substitutional B at the Ti site 0.4 Å below the Si/Ti-terminated TiSi(210) surface, axes b < c < a, B relaxes off the site; rev-vdW-DF2; height of B above the clean surface's top atoms: -1.19 Å; displacement of B from the lattice site: 1.34 Å; distance from B to the nearest Si: 2.13 Å; distance from B to the nearest Ti: 2.19 Å; Bader charge of B: -1.21 e; largest displacement of a host atom: 0.32 Å
the reaction CH3OH* → CH2OH* + H* on Mo(110) precovered with 2.3 (EtCp) per nm², 1.75 nm² cell; harmonic transition-state theory on r2SCAN+rVV10//rev-vdW-DF2 (remark: the same calculation in rev-vdW-DF2 missed its lab check on clean surfaces' barriers; any barrier to entering the layer is left out); log10 of the reaction probability per collision from the gas (300 °C, if the layer doesn't block it): -5.3
clean Si(100)-p(2×2) buckled-dimer surface after addition of 0.8 HCl per nm², recoil ejection of H from the surface, kick along the outward normal to the H atom, which has 1 H-Si bond to the surface and lies 0.49 Å below the highest atom, 1.18 nm² cell at 0 K, one trajectory after a recoil of 3.683 eV; r2SCAN molecular dynamics; force pulling the H back (at 2.14 fs): 2.93 eV/Å; force pulling the H back (at 4.97 fs): 2.40 eV/Å; force pulling the H back (at 9.22 fs): 0.78 eV/Å; force pulling the H back (at 15.28 fs): 0.31 eV/Å
Ti-doped polar orthorhombic Hf<sub>0.75</sub>Zr<sub>0.25</sub>O<sub>2</sub> (Pca2₁) with Ti on 3.12% of cation sites, stress-free, one quasi-random Hf23Zr8TiO64 cell, single domain, axis 1 the long one and 3 along the polarization as counted from fluorite; DFT-PBEsol (remark: not checked against measurements); piezoelectric constant e33: -1.47 C/m²; piezoelectric constant e31: -1.84 C/m²; piezoelectric constant e32: -1.64 C/m²; piezoelectric constant e15: -0.32 C/m²; piezoelectric constant e24: 0.72 C/m²
hydroxylated (001) surface of monoclinic HfO<sub>2</sub> with 7.6 bridging OH groups per nm², band of the Hf-Cl stretch of Cl bonded to Hf (the lower in wavenumber of 2 such; one mode per cell) at the reacting site before the step O-H* + O-HfCl3* → (O)2HfCl2* + HCl (earlier: HfCl4 binds at O-H and loses Cl as HCl; one surface proton had also moved), 1.1 nm² cell; DFT-PBEsol; mean length of the stretching bonds: 2.416 Å
6L MoS<sub>2</sub> with AbA/CaC/BcB/CaC/AbA/BcB stacking, sites lettered from the bottom, anions in capitals; rev-vdW-DF2 (remark: not checked against measurements); lattice constant (fixed at the lone layer's): 3.163 Å; electrostatic potential step (vacuum above minus below): -63.4 mV; out-of-plane 2D polarization (positive upward): -0.561 pC/m
S diffusion along the coincidence interface of Cu(111) with N-terminated wurtzite AlN(000-1), matched at 13:9 surface cells, rotated by 13.9°, AlN strained by -2.2% and -2.2%; DFT (r2SCAN) (remark: this method missed its lab check; an idealized interface; the cell's two interfaces act on each other across the thin layer); activation energy including any defect formation (along [-101]): 0.57 eV; activation energy including any defect formation (along [1-21]): 0.57 eV; activation energy in the easiest direction minus the bulk's: -0.91 eV; activation energy in the easiest direction minus the bulk's, plus the segregation energy: -1.59 eV
the reaction Ru(cymene)(tmm)* → Ru(cyclo[C(C(CH3)2)CHCHC(CH3)CHCH])(tmm)* + H* on Ru(0001) precovered with 1.9 tmm per nm², 1.59 nm² cell, cymene: p-cymene, tmm: trimethylenemethane; optB88-vdW//rev-vdW-DF2 (remark: the same calculation in rev-vdW-DF2 missed its lab check on clean surfaces' barriers; the barrier may be too high, as the path starts above the reactants' lowest state); activation barrier from the adsorbed reactant: 1.42 eV
hydrogenated amorphous silicon carbonitride (a-SiCN:H, 21 at.% H, Si<sub>46</sub>N<sub>32</sub>C<sub>26</sub>H<sub>28</sub> cell), reaction Si-N + H2 → Si-H + H-N of one molecule with one Si-N bond, at one 1.81 Å bond picked as typical, with the attacked Si bonded to 3 N and 1 C, and the leaving N to 3 Si at angles of 113° and 121° to the bond; PBE0-D3(BJ) on r2SCAN+rVV10 geometries (remark: the same calculation in r2SCAN+rVV10 missed its lab check on reaction energies; the glass is a bond-switching model; other bonds change too; this glass's gap and easiest reactions may be those of defects); reaction energy (from the free gas and the empty glass, negative if favourable): 0.78 eV
gaseous SnMe3(SiH3), name: trimethyl(silyl)tin; binary-encounter-Bethe (BEB) theory on G0W0 levels//ωB97X-D3(BJ) (remark: not checked against measurements); electron energy at the peak of the ionization cross section: 62 eV
plasma-free, thermal ALD of MnP-type RhSi on its own Si-terminated (011) face (indexed with b < a < c), dosing CpRh(η2-C2H4)2 before Si<sub>3</sub>H<sub>8</sub>, doses: 10 Pa for 2 s then 100 Pa for 10 s, with 5 s purges; a mean-field microkinetic model on optB88-vdW//rev-vdW-DF2 (worse than guessing on published processes) (remark: this model missed its lab check; the model has no sink for the precursor's carbon, so any that stays limits growth; no growth of RhSi; that may be false, as this functional puts deposition too far uphill); net Rh growth per cycle (100 °C): 0.00 atoms/nm²; net Si growth per cycle (100 °C): 0.00 atoms/nm²
GeSe<sub>2</sub> in the amorphous state, reaction Se-Se + H2S → Se-SH + H-Se of one molecule with one Se-Se bond, at one 2.35 Å bond picked as typical, with the attacked Se bonded to 1 Se and 1 Ge, and the leaving Se to 1 Se and 1 Ge at an angle of 94° to the bond; transition-state theory on r2SCAN+rVV10 (remark: not checked against measurements; a learned potential made the glass; may be several orders of magnitude too high; the highest of 2 saddles; leaves out any barrier to the bond's final parting; a higher saddle may lie on the way; no tunnelling or back reaction); log10 of the rate constant in s⁻¹ (once the molecule is beside the bond, 25 °C): -12.4; log10 of the rate per bond in s⁻¹ (in equilibrium with the gas at 1 bar, 25 °C): -14.6
CdTe, As<sub>Te</sub>, net spin 1 μB at charge 0 and 0 μB at charge -1; DD-r2SCAN (remark: one charge is never the lowest (negative U)); mass-weighted displacement ΔQ between the charge states (0/-1): 3.61 amu^½ Å; largest displacement of an atom between the charge states (0/-1): 0.13 Å
excess Be atom in non-crystalline Hf<sub>41</sub>Si<sub>11</sub>N<sub>48</sub>, relaxed from the largest voids, mean over sites; RPBE on r2SCAN geometries (remark: the same calculation in r2SCAN missed its lab check; a learned potential made the glass; single hops understate the barrier to diffusion); barrier of the easiest single hop: 0.76 eV; solution energy at the easiest hop's saddle (against bulk Be): 1.11 eV
the aqueous conversion of [Fe(CN)3(H2O)3]⁻ (octahedral, quintet, ligand bound by 3 C) to [Fe(CN)3(H2O)3]⁻ (octahedral, singlet, ligand bound by 3 C), ligand, in any protonation state: cyanide; ωB97M-V/SMD//B3LYP-D4 with 12 explicit outer waters and a learned potential's vibrations (remark: not checked against measurements; unsure by about 10 kJ/mol; a species may have a lower form); standard Gibbs energy change at 25 °C: 23.0 kJ/mol
GaAs in F-43m, No. 216, Li_i at the As-terminated core of the 90° Shockley partial, Burgers vector 1/6⟨112⟩, line along ⟨110⟩, glide plane (111), core structure: glide set, with the double-period reconstruction, one defect per 16.0 Å of line; DFT (r2SCAN) (remark: this method missed its lab check in Si; the core shifts or is rebuilt, so it depends on the defects' spacing; includes the potential of a charged line, which depends on the cell); binding energy to the dislocation (positive if they attract, Fermi level 0.2 eV above the valence band): -0.05 eV; binding energy to the dislocation (positive if they attract, Fermi level 0.82 eV above the valence band): 1.85 eV
Ge, C<sub>Ge</sub>-P<sub>Ge</sub> associate, net spin 0 μB at charge +1 and 1 μB at charge 0; DFT (r2SCAN) (remark: a lower electronic state was found; the pair isn't bound at some charges; one vibration describes it poorly; from an extrapolated curve; such values missed their lab check); Huang Rhys factor (charge 0, from the geometry of charge +1): 32
corundum (Al<sub>2</sub>O<sub>3</sub>), Hf<sub>Al</sub>-Zr<sub>Al</sub> associate, charge +1, spin 1/2, about C3 symmetry, nucleus: Hf with 6 O at 2.00 to 2.13 Å, part of the defect, 2.75 Å from the atom with the most spin; PBEsol on HSE06 geometries; net spin on the atom (in its Voronoi cell): 0.258 electrons
MgO, B<sub>Mg</sub>-Sc<sub>Mg</sub> associate, charge +1, Cs symmetry, local vibrational mode: the 2nd highest of 3; RPBE at r2SCAN's lattice (remark: its lab check passed, but had no case like this); harmonic wavenumber: 775 cm-1
amorphous In-Ga-Zn oxide (In:Ga:Zn = 1:2:1), H atom (of a hydroxyl; nearest O at 1.002 and 1.64 Å; its O has Ga at 1.84 Å (which has 4 O), In at 2.11 Å (6 O)) at an O vacancy holding two H (charge +2; as one H on metal and a hydroxyl; the missing O was bonded to 1 In, 1 Ga and 1 Zn; nearest metals Zn at 1.9 Å, Ga at 2.1 Å, In at 2.9 Å, Ga at 3.3 Å and Ga at 3.3 Å); LAK on r2SCAN geometries (remark: such values missed their lab check, which had only other elements; a learned potential made the glass); quadrupole coupling C_Q of ²H: 0.182 MHz; field-gradient asymmetry η: 0.14
amorphous In-Ga-Zn oxide (In:Ga:Zn = 3:1:1), In atom (bonded to 5 O; 3.74 Å from the defect) at an O vacancy with one H 4.0 Å away (charge -1; as H on metal; the missing O was bonded to 2 In and 2 Zn; the metals nearest to the vacant site are Ga at 1.6 Å, In at 1.6 Å, Zn at 2.1 Å, Ga at 3.2 Å and Zn at 3.4 Å); DFT (r2SCAN) (remark: such values missed their lab check, which had only other elements; a learned potential made the glass; it may ionize in a larger cell; metals trap two of the electrons, and in HSE06 such forms are almost never as stable as charge +1); quadrupole coupling C_Q of ¹¹⁵In: 317 MHz; field-gradient asymmetry η: 0.85
dissociation step MoP(PF<sub>3</sub>)<sub>4</sub>(ad) → MoP(PF<sub>3</sub>)<sub>3</sub>(ad) + PF<sub>3</sub>(ad) on β-Mo<sub>2</sub>N(001) with mixed Mo/N termination; harmonic transition-state theory on r2SCAN+rVV10//rev-vdW-DF2 (remark: the same calculation in rev-vdW-DF2 missed its lab check on barriers; the barrier may be too low, as DFT didn't follow the whole path; an earlier saddle may be higher); log10 of the backward rate constant in s⁻¹ (300 °C, per site at unit coverages): -0.4
hydroxylated α-cristobalite SiO<sub>2</sub>(101) with 4.9 single silanols per nm², reaction O-H* + Cu(hfac)2 → O-Cu(hfac)* + Hhfac (first ligand exchange), 1.63 nm² cell; r2SCAN+rVV10; length of the new Cu-O bond in the product: 1.78 Å
boron outdiffusion at the niobium (110) surface, 1.6 B atoms/nm², from its most stable site up to 2.15 Å deep to that on the surface; rev-vdW-DF2 + harmonic transition-state theory (remark: not checked against measurements); log10 of the rate constant in s⁻¹ (200 °C): 3.2; log10 of the rate constant in s⁻¹ (300 °C): 5.0; log10 of the rate constant in s⁻¹ (400 °C): 6.2